Q: What does r2SCAN+rVV10 give for (benzene)(1,3-cyclohexadiene)ruthenium adsorbed on a full inhibitor layer of acetic acid (bound by AcOH + NH2* → C2H3O2* + NH3; 4.3 per nm²) on amorphous Si3N4 with 4.3 NH2 and 4.3 NH per nm² (1.16 nm² cell) (remark: one patch of a glass that a learned potential made; the slab has a lower form)?
A: The shortest H–O distance between the molecule and an inhibitor (H in the molecule, O in the inhibitor) is 2.44 angstrom, the z(Ru, precursor) − z(top heavy atom, undisturbed layer) is 1.6 angstrom and the Bader charge of the adsorbate is 0.02 e.

Task: estimate the r2SCAN+rVV10 result for (2,4-dimethylpentadienyl)(ethylcyclopentadienyl)ruthenium adsorbed on a full inhibitor layer of trimethoxy(propyl)silane (bound by Si(nPr)(OMe)3 + H* → SiC5H13O2* + CH4O; 2.8 per nm²) on amorphous SiO₂ with 4.1 OH per 100 Å² of surface (simulation cell cross-section 1.45 nm²) (remark: one patch of a glass that a learned potential made; the slab has a lower form).
Answer: shortest H–O distance between the molecule and an inhibitor (H in the molecule, O in the inhibitor) 2.35 angstrom, z(Ru, precursor) − z(top heavy atom, undisturbed layer) 2.8 angstrom and Bader charge of the adsorbate 0.01 e